Computed values

## GeH3BCl5NSi (space group P21/m), at 1 GPa
r2SCAN+D3(BJ) results
hole mass (harmonic mean over directions): 2.264 m_e

## brookite TiO2 (space group Pbca), +1.5% biaxial strain in the (001) plane
DFT (PBEsol) results
hole mass (harmonic mean over directions): 1.533 m_e
energy relative to the unstrained cell: 4.283 meV/atom
mean in-plane stress, positive in tension: 4.597 GPa
experiment: unstrained TiO2 (anatase, I41/amd): hole mass = 0.8 m_e